Simulation summary

[GFN1-xTB (tight binding)] In6P5As (P3m1, trigonal): elastic modulus C44 = 19.84 GPa, Hill-averaged Poisson ratio = 0.344, calculated Vickers hardness (empirical relation) = 3.420 GPa, polycrystalline longitudinal sound velocity = 4.489 km/s, isotropic aggregate VS = 2.187 km/s, Debye temperature (elastic) = 244.3 K